Calculated properties

formula, system, functional, remark, result
amorphous InZnO_x (In/Zn = 1/3), "Zn atom (bonded to 4 O; 2.48 Å from the defect) at interstitial H (charge -1; as a hydroxyl; nearest metals Zn at 2.5 Å, In at 2.5 Å, Zn at 2.6 Å, In at 2.7 Å and Zn at 2.7 Å)", LAK on r²SCAN geometries, "such values missed their lab check; a learned potential made the glass; it may ionize in a larger cell; metals trap two of the electrons, and in HSE06 such forms are almost never as stable as charge +1", quadrupole coupling C_Q of ⁶⁷Zn -29.0 MHz
amorphous In-Ga-Zn oxide (In:Ga:Zn = 2:3:1), "O atom (of a hydroxyl; neighbours In at 2.23 Å (which has 6 O), In at 2.26 Å (5 O), In at 2.40 Å (6 O); H at 0.984 Å; 0.98 Å from the defect) at interstitial H (charge +1; as a hydroxyl; nearest metals Ga at 2.5 Å, In at 2.6 Å, In at 2.6 Å, In at 2.8 Å and Zn at 3.2 Å)", HSE06 on r²SCAN geometries, such values missed their lab check; a learned potential made the glass; includes a lasting rearrangement of the glass, quadrupole coupling C_Q of ¹⁷O -4.95 MHz; field-gradient asymmetry η 0.24
GaSb (F-43m) at 6.25% Te occupancy of the Sb site (1.1×10²¹ Te atoms per cm³), "regular array of uncharged dopant atoms, r2SCAN+rVV10-optimized cell of the undoped host, spin-orbit effects omitted", HSE06 on r²SCAN geometries, this method missed its lab check, rise of the absorption edge (undoped host with as many electrons in rigid bands) 0.681 eV; optical effective mass (undoped host with as many electrons in rigid bands) 0.203 m_e; unscreened plasma energy (undoped host with as many electrons in rigid bands) 2.73 eV
"amorphous mixed oxide of indium, gallium and zinc in the atomic proportions 1:1:4", "O atom (bonded to 1 In, 1 Ga and 1 Zn; 2.72 Å from the defect) at an O vacancy with one H 3.0 Å away (charge -1; as H on metal; the missing O was bonded to 1 In and 2 Zn; the metals nearest to the vacant site are In at 1.5 Å, Zn at 1.7 Å, Zn at 2.6 Å, Ga at 3.1 Å and Zn at 3.1 Å)", r²SCAN, "such values missed their lab check; a learned potential made the glass; metals trap two of the electrons, and in HSE06 such forms are almost never as stable as charge +1; the sign means little, as η is near 1", quadrupole coupling C_Q of ¹⁷O 4.94 MHz; field-gradient asymmetry η 0.90